Calculated properties

| Compound | Symmetry | Functional | Density of states within about 0.4 eV of the Fermi level [states/eV per atom] | Spin polarisation near the Fermi level [%] | Largest spin moment on one atom [μB] | Energy of mixing from Rh3CuAl2 and Rh3NiAl2 in the P4/mmm structure [meV/atom] |
|---|---|---|---|---|---|---|
| Al₄NiCuRh₆ | #139 | r2SCAN | 0.512 | -23.27 | 1.108 | -0.183 |